At the HSE06 level, a free-standing 2D crystal of Bi3 S6 Sb1 shows a theoretical direct band gap of 1.739 eV.

At the PBE level, monoclinic N6 Sc5 Y1 (C2/m) (remark: doubtful: the gap is so narrow that the bands may be crossed or inverted) shows a theoretical direct band gap of 0.358 eV.